DFT results

| crystal | symmetry | case | theory | result |
|---|---|---|---|---|
| orthorhombic ordered GaP0.4As0.6 | Imm2 | +2% uniaxial strain along [010] | DFT-PBEsol | longest Ga–neighbour distance in the first coordination sphere 2.468 angstrom; average lateral strain -0.467 % |
| monoclinic Zn2CdGa2GeO8 | Cm | -1% uniaxial strain along [010] | DFT-PBE | longest Ga–neighbour distance in the first coordination sphere 2.087 angstrom; average lateral strain 0.319 % |
| In3GaAlSb5 | Cm | -3% biaxial strain in the (100) plane | DFT-PBE | longest Ga–neighbour distance in the first coordination sphere 2.693 angstrom; strain perpendicular to the (100) plane 2.146 % |
| InGa2Al3N6 | Cm | +3% uniaxial strain along [100] | DFT-PBEsol | longest Ga–neighbour distance in the first coordination sphere 1.993 angstrom; average lateral strain -0.746 % |
| orthorhombic Ga2AlB2N5 | Imm2 | -3.6% biaxial strain in the (001) plane | rVV10 | longest Ga–neighbour distance in the first coordination sphere 1.927 angstrom; strain perpendicular to the (001) plane 2.531 % |
| In3Ga2Sb5 | Cm | +1.2% uniaxial strain along [100] | DFT-r2SCAN | longest Ga–neighbour distance in the first coordination sphere 2.706 angstrom |
| InGaAl2O6 | Cm | -1.5% biaxial strain in the (010) plane | DFT-PBEsol | longest Ga–neighbour distance in the first coordination sphere 1.856 angstrom; strain perpendicular to the (010) plane 0.949 % |
| monoclinic ScGaInAlO6 | Cm | +0.8% uniaxial strain along [010] | DFT-PBEsol | longest Ga–neighbour distance in the first coordination sphere 1.856 angstrom; average lateral strain -0.246 % |
| orthorhombic CuGaSe2 | Pmn21 | +1% biaxial strain in the (100) plane | DFT (LDA) | longest Ga–neighbour distance in the first coordination sphere 2.491 angstrom; strain perpendicular to the (100) plane -0.869 % |
| In2GaN3 | Pm | +2.4% uniaxial strain along [010] | DFT-PBEsol | longest Ga–neighbour distance in the first coordination sphere 2.029 angstrom; average lateral strain -0.727 % |
| GaB2N2Sb | Cm | at 2 GPa | rVV10 | longest Ga–neighbour distance in the first coordination sphere 1.980 angstrom; volume change -8.349 % |
| monoclinic Mn3Ga | P21/m | +0.5% biaxial strain in the (010) plane | DFT-PBE | longest Ga–neighbour distance in the first coordination sphere 2.675 angstrom; strain perpendicular to the (010) plane -0.216 % |